monoclinic Ga2AlBN4 (No. 6), neutral point defect V_B, supercell size: 32 atoms / PBEsol / mean radial displacement of the defect's first coordination shell (positive outward): 0.378 angstrom / maximum change in position of a host atom: 0.518 angstrom
monoclinic Li2AgAl3O6 (No. 12), neutral point defect V_O (site 3 of 3), supercell size: 36 atoms / PBE / mean radial displacement of the defect's first coordination shell (positive outward): -0.003 angstrom / maximum change in position of a host atom: 0.173 angstrom
rhombohedral Zr3PtS8 (No. 166), neutral point defect Pt_Zr, supercell size: 24 atoms / PBE / mean radial displacement of the defect's first coordination shell (positive outward): -0.144 angstrom / maximum change in position of a host atom: 0.175 angstrom
trigonal SnSSe (No. 156), neutral point defect V_S (site 2 of 2), supercell size: 24 atoms / PBE+D3(BJ) / mean radial displacement of the defect's first coordination shell (positive outward): 0.024 angstrom / maximum change in position of a host atom: 0.694 angstrom
Cd2HgS3 (I-4m2), neutral S-on-Hg antisite, under +1% of biaxial strain in the (001) plane, 30-atom cell / PBEsol / mean radial displacement of the defect's first coordination shell (positive outward): -0.030 angstrom / maximum change in position of a host atom: 0.298 angstrom
hexagonal WC (P-6m2), neutral C vacancy, under -3% of biaxial strain in the (0001) plane, 36-atom cell / PBE / mean radial displacement of the defect's first coordination shell (positive outward): 0.013 angstrom / maximum change in position of a host atom: 0.037 angstrom
CuAu-ordered GaAlAs2, neutral point defect V_Ga, supercell size: 32 atoms / PBE / mean radial displacement of the defect's first coordination shell (positive outward): -0.143 angstrom / maximum change in position of a host atom: 0.143 angstrom
trigonal MgYAg (No. 157), neutral point defect V_Y, supercell size: 27 atoms / r2SCAN / mean radial displacement of the defect's first coordination shell (positive outward): -0.053 angstrom / maximum change in position of a host atom: 0.286 angstrom
orthorhombic titanium monosilicide (No. 65), neutral point defect V_Ti, supercell size: 32 atoms / PBE / mean radial displacement of the defect's first coordination shell (positive outward): -0.061 angstrom / maximum change in position of a host atom: 0.144 angstrom
cubic Ba2ZrTiO6 (No. 225), neutral point defect Ti_Zr, supercell size: 40 atoms / PBE / mean radial displacement of the defect's first coordination shell (positive outward): -0.073 angstrom / maximum change in position of a host atom: 0.169 angstrom
Cr2SeTe (P-3m1), neutral Te vacancy, 32-atom cell / PBE / mean radial displacement of the defect's first coordination shell (positive outward): 0.062 angstrom / maximum change in position of a host atom: 0.160 angstrom
SiGe3 (P-6m2), neutral Ge vacancy (site 1 of 3), 32-atom cell / PBEsol / mean radial displacement of the defect's first coordination shell (positive outward): -0.303 angstrom / maximum change in position of a host atom: 0.314 angstrom
Sc2CO (P-6m2), neutral Sc vacancy (next to 2 C and 3 O), 32-atom cell / PBE / mean radial displacement of the defect's first coordination shell (positive outward): 0.221 angstrom / maximum change in position of a host atom: 0.245 angstrom
trigonal W2SSeTe2 (No. 156), neutral point defect Te_W (next to 3 S and 3 Te), supercell size: 24 atoms / r2SCAN+rVV10 / mean radial displacement of the defect's first coordination shell (positive outward): 0.223 angstrom / maximum change in position of a host atom: 0.479 angstrom
tetragonal Y2InN3 (No. 139), neutral point defect V_N (next to 1 In and 5 Y), supercell size: 30 atoms / PBEsol / mean radial displacement of the defect's first coordination shell (positive outward): 0.070 angstrom / maximum change in position of a host atom: 0.141 angstrom
orthorhombic InSc3N4 (No. 25), neutral point defect V_N (site 3 of 4), supercell size: 32 atoms / r2SCAN / mean radial displacement of the defect's first coordination shell (positive outward): -0.030 angstrom / maximum change in position of a host atom: 0.214 angstrom